Calculated properties

Crystal; Space group; Case; Method; Result
intermetallic Ti7VMo4Co4; Fd-3m, #227; dopants on mutually distant sites; hybrid DFT (HSE06); density of states within about 0.4 eV of the Fermi level 0.423 states/eV per atom
Ga2AlP2As; P1; neutral Ga vacancy (site 3 of 4), 24-atom cell, from the pure elements; PET-OMAD-S (machine-learned potential); formation energy 3.95 eV
Pd3Se2; Cmcm; (100) surface, 5.4 Å film; vdW-DF-C09; work function 5.05 eV
BaMn2Ge2; I4/mmm; Cs substituting for Ba, 1 in 5; AM05; "density of states within about 0.4 eV of the Fermi level 0.631 states/eV per atom; spin polarisation near the Fermi level -38.78 %; net spin moment of the cell 21.98 μB; largest spin moment on one atom 2.322 μB"